Simulation summary

Calculations on the transition state for P penetration into the Pt(111) surface (2.1 × 10¹⁴ P atoms/cm², between the preferred adsorption site and the preferred site up to 2.15 Å below the surface) with rev-vdW-DF2 (remark: the highest saddle may be that of a move along the surface) yield a vibrational frequency of P in the fixed host (lower of two modes across the path) of 360 cm⁻¹ and a vibrational frequency of P in the fixed host (higher of two modes across the path) of 493 cm⁻¹.